Simulation summary

With DFT-PBEsol, we obtain for ordered Mg0.2Cd0.8S in I-4, #82 a harmonic mean of the directional hole effective masses of 0.369 mₑ, a Hill shear modulus of 17.62 GPa, an isotropic Young's modulus in the Voigt–Reuss–Hill (VRH) scheme of 48.18 GPa, an elastic modulus C11 of 79.34 GPa and an elastic modulus C12 of 48.06 GPa.

Calculations on the rubidium magnesium gold sulfide RbMgAuS2 in Cmme, #67 with DFT (r2SCAN) (remark: doubtful) yield a harmonic mean of the directional hole effective masses of 0.494 mₑ.

With DFT (r2SCAN), we obtain for YSc2In3TeS5 in Cm, #8 a harmonic mean of the directional hole effective masses of 0.599 mₑ and a highest phonon frequency at q = 0 for the cell used in the calculation of 306.6 cm-1.

Calculations on the cesium potassium iodide CsK2I3 in P-3m1, #164 with DFT (LDA) yield a harmonic mean of the directional hole effective masses of 1.071 mₑ, a Hill shear modulus of 6.88 GPa, an isotropic Young's modulus in the Voigt–Reuss–Hill (VRH) scheme of 17.91 GPa, an elastic modulus C11 of 23.56 GPa and an elastic modulus C12 of 8.13 GPa.

With BEEF-vdW, we obtain for the cesium magnesium cadmium arsenide Cs2MgCdAs2 in P-4m2, #115 a harmonic mean of the directional hole effective masses of 0.541 mₑ, a Hill shear modulus of 12.16 GPa, an isotropic Young's modulus in the Voigt–Reuss–Hill (VRH) scheme of 29.23 GPa, an elastic modulus C11 of 48.08 GPa and an elastic modulus C12 of 7.66 GPa.

Calculations on Cu3TaS3Se in R3m with DFT (r2SCAN) yield a harmonic mean of the directional hole effective masses of 0.753 mₑ.

With MVS, we obtain for KAgB2O4 in Cm, #8 (remark: doubtful) a harmonic mean of the directional hole effective masses of 3.063 mₑ.

Calculations on BeZn3SeTe2S in Pmm2, #25 with hybrid DFT (HSE06) yield a harmonic mean of the directional hole effective masses of 0.298 mₑ, a Hill shear modulus of 31.61 GPa, an isotropic Young's modulus in the Voigt–Reuss–Hill (VRH) scheme of 80.60 GPa, a highest phonon frequency at q = 0 for the cell used in the calculation of 485.1 cm-1, an excess enthalpy over a mechanical mixture of Pmm2 BeZn3SeTe3 and Pmm2 BeZn3SeS3 of 32.76 meV per atom and an isotropic Poisson ratio (VRH) of 0.275.

Calculations on KLi2Ag2NBr2 in R-3m, #166 with hybrid DFT (HSE06) yield a harmonic mean of the directional hole effective masses of 1.371 mₑ.

Calculations on InGaS2Se in Cmc2_1, #36 with MVS yield a harmonic mean of the directional hole effective masses of 0.910 mₑ.

Calculations on Ga2AlPAs2 in Cm, #8 with DFT (r2SCAN) yield a harmonic mean of the directional hole effective masses of 0.209 mₑ, a Hill shear modulus of 49.51 GPa, an isotropic Young's modulus in the Voigt–Reuss–Hill (VRH) scheme of 122.8 GPa, an isotropic Poisson ratio (VRH) of 0.240 and an empirical-model Hv of 7.475 GPa.

With MS0, we obtain for the cesium calcium arsenide CsCa4As3 in P4/mmm, #123 a harmonic mean of the directional hole effective masses of 0.553 mₑ.

With DFT (LDA), we obtain for the bismuth scandium indium nitride BiSc3In2N6 in P3m1, #156 a harmonic mean of the directional hole effective masses of 0.554 mₑ.

With optB88-vdW, we obtain for BaMgAsH in P3m1, #156 a harmonic mean of the directional hole effective masses of 0.536 mₑ.

Calculations on Ir4As4Te3Se in R3, #146 with TPSS yield a harmonic mean of the directional hole effective masses of 0.334 mₑ.

With mBJ, we obtain for the calcium mercury zinc sulfide CaHg2Zn2S5 in R3m, #160 a harmonic mean of the directional hole effective masses of 0.660 mₑ.

With DFT-PBEsol, we obtain for the thallium gallium chloride TlGaCl6 in R-3, #148 a harmonic mean of the directional hole effective masses of 1.724 mₑ, a Hill shear modulus of 16.58 GPa, an isotropic Young's modulus in the Voigt–Reuss–Hill (VRH) scheme of 41.54 GPa, an elastic modulus C11 of 43.93 GPa, an elastic modulus C12 of 12.00 GPa and an elastic modulus C13 of 21.37 GPa.

With DFT-PBEsol, we obtain for RbC2N2Br in C2/m, #12 a harmonic mean of the directional hole effective masses of 2.878 mₑ.

Calculations on the calcium tin telluride CaSnTe2 in P4/mmm, #123 with revTPSS yield a harmonic mean of the directional hole effective masses of 0.052 mₑ.

Calculations on Al4GaN3O3 in Pmm2, #25 with MS0 (remark: doubtful) yield a harmonic mean of the directional hole effective masses of 2.426 mₑ.

With optB86b-vdW, we obtain for the lithium niobium oxide Li3NbO4 in I-42m, #121 (remark: doubtful) a harmonic mean of the directional hole effective masses of 2.258 mₑ.

With DFT (LDA), we obtain for ScSb3Se4S2 in Pm, #6 a harmonic mean of the directional hole effective masses of 0.181 mₑ.

With r2SCAN+rVV10, we obtain for the thallium palladium mercury chloride Tl2PdHgCl6 in C2/m, #12 (remark: doubtful) a harmonic mean of the directional hole effective masses of 2.092 mₑ.

With TASK, we obtain for Sr3S2Te in P-3m1 a harmonic mean of the directional hole effective masses of 0.652 mₑ.